We ran optB88-vdW on CaAuAs (P-6m2) and found that its ΔE_f is -0.88 eV atom⁻¹.